Computed values

K2Mg2PSb in P3m1 | GGA-PBE | bulk modulus B_0: 21 GPa
La2Ni2I in P-6m2 | PET-OMat-S (machine-learned potential) | formation energy from the elements: -0.76 eV atom⁻¹
Sn2Cu3Ag3 in Pmm2, -2% (001) biaxial strain | GGA-PBEsol | longest center-to-vertex distance in the Ag coordination polyhedron: 3.101 Å | lattice strain perpendicular to the (001) planes: 3.211 %
Bi2Pd3S2 in R-3m | LDA (VWN) | DOS within ~0.2 eV of E_F: 0.450 states/eV per atom
SnInAu2Sb2 in R3m, under uniaxial strain of +1.5% in the [0001] direction, other dimensions fixed | GGA-PBE | calculated band gap: 0.00 eV
Ni5Fe2Sr2F18 in P-1 | PBE+U | net magnetic moment μ: 0.22 μB/atom
CuCaS2 in P4/mmm | SevenNet-0 (machine-learned potential) | bulk modulus B_0: 55 GPa
Ga6PNAs3Sb in Cm, +1% biaxial (010) strain at constant perpendicular cell length | GGA-PBE | calculated band gap: 0.00 eV
InNiKF6 in Imma | r²SCAN | highest spin moment of any atom: 1.760 Bohr magnetons
GeSiO4 in P21, +0.75% biaxial strain in the (001) plane | GGA-PBE | average electron effective mass: 0.59 m_0
Zn4CuO5 in R3m | GGA-PBE | volume per atom: 12.3 Å³ per atom
ordered In0.25Ga0.75N in Amm2, -1.5% (010) biaxial strain | GGA-PBE | direction-averaged hole mass m_h (harmonic mean): 0.257 m_0 | strain energy per atom: 5.971 meV/atom | ⟨σ_∥⟩ (tension positive): -4.916 GPa